{"compound": "TlAlMo2O8", "space_group": "P-3m1", "system": "(10-10) surface, 4.8 Å film", "method": "DFT (LDA)", "remark": "doubtful: it includes the strain energy of another functional's geometry", "surface energy [J/m2]": 2.0}
{"compound": "Sn6CuAu5(10-10) surface", "space_group": "P-31m", "system": "12.9 Å thin film", "method": "DFT-PBEsol", "density of states within about 0.2 eV of the Fermi level [states/eV per atom]": 0.426}
{"compound": "GaTi8C4", "space_group": "I4/m", "system": "titanium-site zirconium (site 2 of 2), x_Zr = 6.25%", "method": "DFT-HSE06", "density of states within about 0.4 eV of the Fermi level [states/eV per atom]": 0.399}
{"compound": "La8GeSe7", "space_group": "I4/mmm", "system": "P substituting for Se (site 2 of 2), 1 in 14", "method": "PET-MAD-S 1.6 (machine-learned potential)", "substitution energy [eV]": 0.6}